Calculations on Mg3Se2Te (P6_3mc) with PET-OMAD-S+D3(BJ) (machine-learned potential) yield a V/N of 27.4 Å^3/atom.